crystal & space group & case & method & remark & result \\
\hline
gas-phase reaction [SiH2]2 → 2 SiH2 & - & - & a collision-limit estimate on r2SCAN-D4//PBE0-D3(BJ) & not checked against measurements & upper limit of log10 k∞ (k∞ in s⁻¹) at 200 °C -15.4; upper limit of log10 k∞ (k∞ in s⁻¹) at 300 °C -9.8; upper limit of log10 k∞ (k∞ in s⁻¹) at 400 °C -5.9 \\
step in which adsorbed CH3C(C)CH and adsorbed O react to give adsorbed CH3C(C)C and adsorbed OH on Ru(0001) & - & - & optB88-vdW//rev-vdW-DF2 & not checked against measurements & energy change of the surface reaction, each species adsorbed on its own 0.85 eV \\
the aqueous equilibrium [Co(C2O4)(H2O)4] + C2O4²⁻ ⇌ [Co(C2O4)2(H2O)2]²⁻ + 2 H2O & - & ligand, in any protonation state: oxalate & r2SCAN-D4/SMD//B3LYP-D4 with 12 explicit outer waters & the same calculation in ωB97M-V/SMD missed its lab check; the method's mean absolute error on like measurements is 1.9 log units & log10 K_assoc at T = 25 °C 1.7 \\
gas-phase dissociative ionization e⁻ + NEtMe → NEt⁺ (rearranged) + CH3 + 2 e⁻ & - & parent molecule: ethylmethylaminyl radical & r2SCAN-D4//ωB97X-D3(BJ) & not checked against measurements & thermochemical reaction threshold ΔE(0 K) 9.79 eV \\
He–Au pair (neutral atoms, isolated) & - & lowest electronic state found, classical scattering, repulsive part of the potential, vs. center-of-mass energy & scalar-relativistic PBE0 & not checked against measurements & cross section for momentum transfer at an energy of 100 eV 1.73 Å²; cross section for momentum transfer at an energy of 300 eV 0.928 Å²; cross section for momentum transfer at an energy of 1000 eV 0.408 Å²; cross section for momentum transfer at an energy of 3000 eV 0.163 Å² \\
the gas-phase dissociative electron attachment e⁻ + InMe(NMe2) → In(NMe2) + CH3⁻ & - & - & B2GP-PLYP-D3(BJ)//ωB97X-D3(BJ) & not checked against measurements & thermochemical reaction threshold ΔE(0 K) 0.72 eV \\
amorphous In-Ga-Zn oxide (In:Ga:Zn = 1:3:2) & - & O atom (bonded to 2 Ga and 2 Zn at 1.87 to 2.11 Å), defect-free, quenched sample 5 & r2SCAN & such values missed their lab check; a learned potential made the glass & C_Q(¹⁷O) -2.74 MHz; quadrupole asymmetry parameter η 0.84 \\
scission of CO2* into CO* and O* on the (011) face of PtSi terminated by Si (axes b < a < c) & - & - & RPBE//rev-vdW-DF2 & - & transition-state energy relative to the adsorbed reactant 0.31 eV; energy of the activated complex relative to the reactant in the gas phase 0.31 eV \\
Si(111), with one H on each top Si atom, then modified (added HCl: 0.9 per nm²) & - & recoil ejection of SiCl from the surface, kick along the outward normal to the group SiCl as a whole, which has 3 Si-Si bonds to the surface and whose Si lies 2.24 Å below the highest atom, 1.15 nm² cell at 0 K & r2SCAN molecular dynamics & not checked against measurements & est. post-escape outward K.E. of SiCl (recoil energy 9.623 eV) 0.53 eV \\
polar orthorhombic (Pca21) Hf0.5Zr0.5O2 with Al on 12.5% of the cation sites and Ta on 12.5% of the cation sites & - & zero stress, single Hf12Zr12Al4Ta4O64 SQS, single domain, axis 1 ∥ long axis, axis 3 ∥ P (fluorite reference) & LDA & not checked against measurements & piezoelectric stress coefficient e31 -2.10 C/m2; piezoelectric stress coefficient e32 -1.49 C/m2; piezoelectric stress coefficient e15 -0.24 C/m2; piezoelectric stress coefficient e24 1.08 C/m2 \\
Co (0001), bare & - & reaction BuPO3H2 → O2P(OH)Bu* + H* (by O-H scission; BuPO3H2 = butylphosphonic acid), A = 1.47 nm² per cell & r2SCAN+rVV10 & - & q_Bader of the reacting H atom at the transition state 0.15 e \\
the gas-phase reaction Hf(NEtMe)4 + HF → HfF(NEtMe)3 + HNEtMe & - & - & transition-state theory on PBE0-D3(BJ) & not checked against measurements; the reactants first form a complex; a lower saddle may have been missed; the barrier from the reactants' complex may be much higher; at the collision or kT/h limit & common logarithm of the pseudo-unimolecular rate constant in s⁻¹ at 200 °C with the co-reactant at 100 Pa 6.9 \\
amorphous SiO2 film surface with an areal OH density of 4.1/nm² & - & reaction O-H* + Al(iBu)3 → O-Al(iBu)2* + isobutane (Al(iBu)3 = triisobutylaluminium), 1.45 nm² surface unit cell, gas-phase pressure of 10 Pa & transition-state theory on ωB97M-V//r2SCAN+rVV10 & r2SCAN+rVV10 missed its lab check on sticking probabilities; one patch of a glass that a learned potential made; the adsorbed and transition states count from slightly different forms of the surface; the reference surface relaxed to a lower form; the slab has a lower form & Arrhenius activation energy for reaction from the adsorbed state (250 °C) 0.46 eV; lg(k/s⁻¹) for the reaction starting from the adsorbed state, 250 °C 7.2 \\
(Bi, F) co-doped anatase TiO2 (1 Bi_Ti + 1 F_O in 8 f.u.) & - & lowest-energy configuration found, relaxed to zero stress, space group Cm & r2SCAN+rVV10 & not checked against measurements; functionals give different space groups & ECoN(Bi) 5.6; maximum displacement d_max of Bi from its ideal site 0.07 angstrom; maximum displacement d_max of O from its ideal site 0.55 angstrom; maximum displacement d_max of F from its ideal site 0.79 angstrom \\
Br–Y pair (neutral atoms, isolated) & - & lowest-energy electronic state found & scalar-relativistic r2SCAN & - & energy difference ΔE between the second-lowest and lowest electronic configurations found at a separation of 1.3 Å 0.57 eV; energy difference ΔE between the second-lowest and lowest electronic configurations found at a separation of 1.4 Å 0.12 eV; energy difference ΔE between the second-lowest and lowest electronic configurations found at a separation of 1.5 Å 0.22 eV; energy difference ΔE between the second-lowest and lowest electronic configurations found at a separation of 1.6 Å 0.38 eV; energy difference ΔE between the second-lowest and lowest electronic configurations found at a separation of 1.8 Å 0.46 eV; energy difference ΔE between the second-lowest and lowest electronic configurations found at a separation of 2 Å 0.38 eV \\
Co–Zr pair (neutral atoms, isolated) & - & lowest-lying state found, measured from the free-atom dissociation limit & scalar-relativistic r2SCAN & not checked against measurements & V(r = 0.25 Å) 10953.1 eV; V(r = 0.3 Å) 7139.3 eV; V(r = 0.35 Å) 4750.7 eV; V(r = 0.4 Å) 3308.2 eV; V(r = 0.45 Å) 2367.2 eV; V(r = 0.5 Å) 1724.9 eV \\
amorphous In-Ga oxide (In:Ga = 3:1) & - & In atom (with a share of the trapped electrons; neighbours O at 2.07, 2.14 and 2.15 Å; nearest metal In at 2.87 Å; 1.81 Å from the defect) at an O vacancy (charge 0; the missing O was bonded to 4 In; nearest metals In at 1.8 Å, In at 2.2 Å, In at 2.3 Å, In at 2.4 Å and Ga at 3.6 Å) & r2SCAN & such values missed their lab check, which had only other elements; a learned potential made the glass & C_Q (e²qQ/h) of ¹¹⁵In 244 MHz; quadrupole asymmetry parameter η 0.08 \\
CrB-type ZrAl & Cmcm & r2SCAN structure, axes a < c < b & LAK & - & G/A (ballistic) across (111) 0.699 ×10¹⁵ S/m² \\
O-deficient t-HfO2 (P42/nmc) with 1.56% of O sites vacant and uncompensated & - & supercell of Hf32O63, σ_ij = 0 for all components & HSE06 on r2SCAN+rVV10 geometries & not checked against measurements & calculated VBM–CBM gap (counting any defect levels) 2.6 eV \\
a shorted capacitor of wurtzite GaN (0001) between Ta-ended TaC(111) electrodes & - & 8 cation planes thick, rock-salt TaC strained to fit the film, single domain & r2SCAN+rVV10 & this method missed its lab check; an interface reacted; a band edge is near the Fermi level in r2SCAN+rVV10, so carriers may spill into the film; includes any change in the interface's bonding & n-type SBH difference between polarization states (away from minus toward the electrode) 0.31 eV; change in electron Schottky barrier height on polarization reversal, scaled to a thick film (P away from minus toward the electrode) 0.31 eV; λ_eff 0.010 angstrom \\
Pca2₁ HfO2 with 6.25% Sr on cation sites and compensating vacancies on 3.12% of O sites, dopants filling adjacent cation planes perpendicular to the b axis in turn & - & at zero stress, Hf30Sr2O62 supercell without domain walls, tensor axes: 1 long axis, 3 along P (P = 0 in fluorite) & PBEsol & not checked against measurements & piezoelectric charge constant d33 -1.4 pm/V; piezoelectric charge constant d31 -4.1 pm/V; piezoelectric charge constant d32 -2.2 pm/V; piezoelectric charge constant d15 -6.4 pm/V; piezoelectric charge constant d24 5.4 pm/V; effective thin-film piezoelectric constant d33,f, clamped in plane, along c -3.28 pm/V \\
addition of H2O to aqueous [Sb(C3H2O4)(OH)(H2O)] with loss of H⁺ to form [Sb(C3H2O4)(OH)2(H2O)]⁻ & - & ligand, in any protonation state: malonate & DLPNO-CCSD(T)/CBS//B3LYP-D4 plus ωB97M-V/SMD solvation with no outer waters and a literature proton hydration energy & the same calculation in ωB97M-V/SMD missed its lab check; the method's mean absolute error on like measurements is 4.4 log units & −log K_a at 25 °C 7.8 \\
cubic SiC (3C, F-43m) with 3.12% of the silicon atoms replaced by bismuth (1.5×10²¹ cm⁻³) & - & without spin-orbit coupling, periodic arrangement of neutral dopant atoms, undoped bulk r2SCAN cell dimensions & HSE06 on r2SCAN geometries & not checked against measurements & free-electron-to-donor ratio n/N_D 1; calculated band gap of the pristine host 2.223 eV \\
GeCl4 adsorbed on bare NiSi(010), in the setting Pnma, whose b is the shortest axis & - & coverage 0.89 per nm², intact & r2SCAN+rVV10 & partly dissociated, with a bond stretched by over 18%; the thin slab distorts; the surface is metastable, as it has a lower form; at best metastable, as a reacted form is lower in r2SCAN+rVV10 & Bader net charge on the adsorbed molecule or its fragments -1.19 e; ΔΦ_ads 0.45 eV \\
orthorhombic perovskite ZrPbO3 & No. 55 & P incorporated on the Zr sublattice (PZr), chemical potentials referenced to the elemental phases & rev-vdW-DF2 with HSE06 band edges & not checked against measurements & defect formation enthalpy with the Fermi energy at midgap 5.04 eV; favoured charge state with the Fermi energy at the middle of the band gap 1 e \\
gaseous CuF(OH) & - & name: fluoro(hydroxo)copper & ωB97X-D3(BJ) & - & Hirshfeld atomic charge of Cu 0.65 e; Hirshfeld atomic charge of F -0.42 e; q_Hirshfeld(OH) -0.23 e; Hirshfeld atomic spin population of copper 0.61; Hirshfeld atomic spin population of fluorine 0.09; Hirshfeld ρ_s(OH ligand) 0.30 \\
oxygen interstitial near the heterointerface of an amorphous SiO2 film on amorphous InGaZnO4 & - & defect 6.2 Å deep in amorphous InGaZnO4 from interface 2, attached to 1 In, 1 O and 1 Zn when its charge is +2, to 2 Ga, 1 In and 1 Zn when it is -2 & r2SCAN & one site in one model; includes a wider rearrangement of the stack; the defect moves or rebonds away from this site; not converged with the cell's size; its depth differs with its charge; the same calculation in HSE06 missed its lab check & U_eff (q = -1) -0.58 eV \\
originally adsorbate-free diamond(100) with rows of non-buckled dimers in 2×1 order, with 7.9 F nm⁻² added by adsorption & - & removal of one surface atom as CF2(g), surface area of 1.01 nm² per cell & HSE06//r2SCAN+rVV10 & not checked against measurements; an upper bound; r2SCAN+rVV10's magnetism here may be an artefact & E_rem, lowest value among the sites found, any ligands sourced from the surface 8.35 eV \\
step in which adsorbed CHCHC(O)CCHC and adsorbed O react to give adsorbed CCHC(O)CCHC and adsorbed OH on Mo(110) & - & - & rev-vdW-DF2 & not checked against measurements & energy change of the surface reaction, each species adsorbed on its own 0.96 eV \\
amorphous HfO2 with 6.7 OH per nm² & - & reaction Ru(dmbd)(CO)3 → Ru(dmbd)(CO)2* + CO (Ru(dmbd)(CO)3 = tricarbonyl(2,3-dimethylbutadiene)ruthenium), 1.19 nm² cell & HSE06-D3(BJ)//r2SCAN+rVV10 & r2SCAN+rVV10 missed its lab check on barriers; one patch of a glass that a learned potential made; other bonds change too; the saddle may be that of another motion & E_a from the adsorbed state 1.97 eV; TS energy relative to separated reactants 0.67 eV \\
(0001)-oriented α-Al2O3 with a hydroxylated surface, 15.3 bridge-bonded OH per nm² & - & reaction O-H* + O-ZrCl3* → (O)2ZrCl2* + HCl (later ligand exchange; following O-H* + ZrCl4 → O-ZrCl3* + HCl; the grafted Zr is bonded to one O and two OH of the surface), A = 1.37 nm² per surface cell & RPBE//r2SCAN+rVV10 & not checked against measurements; other bonds change too & energy of reaction to the separated products 1.30 eV; reaction energy with products still adsorbed 1.08 eV; desorption energy of the volatile product 0.21 eV \\
w-AlN & - & Al vacancy paired with the N vacancy (VAl–VN), charge +1, spin 1/2, about C1 symmetry, nucleus: Al with 4 N at 1.87 to 1.89 Å, 1.88 Å from the atom with the most spin & PBEsol on HSE06 geometries & - & quadrupole coupling constant C_Q(²⁷Al) 3.02 MHz; integrated spin magnetization in the atom's Voronoi volume 0.006 electrons \\